Simulation summary

At the optB86b-vdW on r2SCAN geometries level, Hf dissolved in CoSi<sub>2</sub> (cobalt disilicide) in #225 (chemical-potential range limited by precipitation of the pure elements or by vacancies forming spontaneously, without other compounds as competing phases) (remark: the same calculation in r2SCAN missed its lab check; this route is in doubt) shows an equilibrium E<sub>a</sub> for Co-vacancy-assisted diffusion from the ground-state site, Co-rich of 6.86 eV and a Si-rich equilibrium activation enthalpy of diffusion via V_Co, with its most stable site as the zero of energy of 3.51 eV.